DFT results

gas-phase reaction Ti(NMe2)3(OiPr) → Ti(NMe2)2(OiPr) + NMe2 / CCSD(T)//PBE0-D3(BJ) (remark: not checked against measurements) / bond dissociation enthalpy at 298 K 340.4 kJ/mol
the gas-phase dissociative ionization e⁻ + AlMe(NCO) → AlMe⁺ + NCO + 2 e⁻ / PBE0-D3(BJ)//ωB97X-D3(BJ) (remark: not checked against measurements) / thermochemical threshold energy at 0 K 11.52 eV